We ran r2SCAN on the (001) surface of Ta3NbHg (space group P4/nmm) and found that its work function is 4.4 eV. We ran r2SCAN on the Ti-Mo-Cu compound Ti2MoCu (space group P4/mmm) and found that its formation energy is -0.1 eV per atom. We ran r2SCAN on Pd5Se4 (space group P2) and found that its magnetic moment is 0.0 μB per atom. When a neutral Te vacancy defect in barium calcium telluride BaCaTe2 (space group R-3m) (Te-rich) is calculated with r²SCAN+rVV10, the formation energy is 4.5 eV. We ran HSE06 on Mg8Si7PoF48 (space group R-3) and found that its volume is 12 Å³ per atom. We ran HSE06 on the indium tin oxide In2SnO5 (space group C2/c) and found that its computed band gap is 3.0 eV. When Cs2SrSiO4 (space group P21/m) is calculated with HSE06, the computed band gap is 5.2 eV. When the cesium lithium niobium sulfide CsLi2NbS4 (space group Ama2) is calculated with r2SCAN, the density is 2.65 g/cm³, the energy above competing phases is 6 meV/atom and the cohesive energy is 4.16 eV/atom. When the scandium zirconium boride Sc5Zr2B13 (space group Pm) is calculated with r2SCAN, the formation energy is -0.8 eV per atom. When the (221) surface plane of Fe-Ni-Rh compound FeNi2Rh (space group P4/mmm) is calculated with r2SCAN, the work function is 4.5 eV. We ran r2SCAN on a L12 Ni3Ge(100) slab and found that its adsorption energy of whole H2O in r2SCAN is -0.55 eV. When the actinium iron silicide AcFe9Si4 (space group R-3m) is calculated with r2SCAN (remark: the magnetic order is undecided), the largest atomic moment is 2.73 μB, the magnetisation is 0.00 T, the size of the spin polarisation at Fermi level is 0.00 % and the lead of parallel spins over the best other order is -2 meV per magnetic atom. We ran the study of a defect (r²SCAN, against HSE06's band edges, with one trapped carrier's self-interaction removed) on Li at the Zn position in CuCd2Zn4AlS8 (space group P-42m) and found that its defect's formation energy in mid-gap, under the growth that favours it is 0.17 eV. When MnTaW6Se16 (space group Amm2) is calculated with r²SCAN+rVV10, the largest atomic moment is 2.22 μB, the magnetisation is 0.00 T and the lead of parallel spins over the best other order is -56 meV per magnetic atom. When Sc4Se3SCl4 (space group P21/m) is calculated with DD-RSH-CAM with spin-orbit coupling, the computed excess of the least direct gap over the band gap by DD-RSH-CAM is 0.09 eV. When the (11-24) surface plane of titanium oxide Ti3O (space group P-31c) is calculated with r2SCAN, the work function is 3.5 eV. When an isolated Ga impurity in TiSi2-type TiGe2 is calculated with r2SCAN, the heat of solution of Ga is -0.03 eV, the heat of solution of Ga at saturation is 0.06 eV, the change of volume by one atom of Ga is 0.7 Å³ and the excess of the heat at saturation over that from the element is 0.09 eV. When the (011) surface of Gd8Si4O19 (space group P1) is calculated with r2SCAN, the surface energy is 0.9 J/m². We ran DD-RSH-CAM, as a correction to r²SCAN+rVV10 on a RbLaSi2Te2O12(0001) slab (space group P312) and found that its ionisation energy by DD-RSH-CAM is 7.38 eV and its electron affinity by DD-RSH-CAM is -0.19 eV. When CoRu3Si4 (space group Im-3m) is calculated with r2SCAN, the density is 8.16 g/cm³, the energy above competing phases is 109 meV/atom, the cohesive energy is 5.79 eV/atom and the states at Fermi level is 0.29 per eV per atom. When Tl2SiF6 (Fm-3m) is measured, the density is 5.72 g/cm³. When Tl2SiF6 (space group Fm-3m) is calculated with r2SCAN, the density is 6.08 g/cm³, the energy above competing phases is -53 meV/atom and the cohesive energy is 4.44 eV/atom. We ran PBEsol on Sc17Zr18Re (space group P312) and found that its magnetic moment is 0.0 μB per atom. When Ca2O(SO4) (space group P21/c) is calculated with r²SCANh, the formation energy is -2.6 eV per atom. When the (0001) surface of Rh7Ga2As3 (space group R-3m) is calculated with r2SCAN (remark: on the second side of (0001), next to Rh), the barrier to splitting gaseous CH4 in r2SCAN is 0.66 eV, the barrier to splitting adsorbed CH4 in r2SCAN is 0.82 eV, the transition-state energy for splitting CH4 in r2SCAN is 0.66 eV and the energy of CH4's fragments side by side in r2SCAN is 0.42 eV.